Calculated properties

Au₆GaAlH₁₂ [R3̄m], at 3 GPa by rev-vdW-DF2 => cell length a 6.386 Å, c 20.46 Å, D_calc 8.897 g/cm³, mean nearest-neighbor separation 1.854 Å, shortest Ga nearest-neighbour distance 2.358 Å, longest center-to-vertex distance in the Ga coordination polyhedron 2.447 Å